First-principles data

Compound, Symmetry, Method, Electron band mass [mₑ]
trigonal CsKTeSe, "P3m1, No. 156", MS1, 0.39